## Nb3GaC2 (space group P63/mmc)
r²SCAN results
formation energy per atom: -0.64 eV atom⁻¹

## Cu3Ni(OH)6Cl2 (space group R-3m)
r2SCAN+U+rVV10 results
formation energy per atom: -1.04 eV atom⁻¹

## rock-salt ZrN (space group Fm-3m)
the RPA on two polymorphs (on r2SCAN's orbitals) results
ΔE_RPA (this structure minus the other): 14 meV/atom

## Sc2ZrWO8 (space group I-4)
G0W0@r2SCAN, before the exciton results
theoretical G₀W₀ quasiparticle gap (excitonic effects neglected): 4.65 eV

## Mg7Al22O40 (space group Cm)
r²SCAN results
formation energy per atom: -3.24 eV atom⁻¹

## CsCuO2 (space group Cmcm)
r2SCAN+U results
compression modulus: 35 GPa

## cubic perovskite KMgCl3
HSE results
theoretical band gap: 5.93 eV

## Co3Ni2 (space group R-3m), (0001) face
r²SCAN results
E_vac − EF: 4.78 eV

## Sr2Rh5B4 (space group Fmmm)
r²SCAN results
formation energy per atom: -0.64 eV atom⁻¹

## GeSi7 (space group P-43m)
AFQMC on the volume (with the RPA's size correction) results
B0 (AFQMC): 97.2 GPa
AFQMC equilibrium volume: 20.31 Å3/atom
relative AFQMC correction to the equilibrium volume: -0.6 %

## Ti6GaSb (space group Pm-3)
GGA-PBEsol results
compression modulus: 128 GPa

## Y2Te3 (space group Fddd), (103) face
r²SCAN results
E_surf: 0.39 J/m2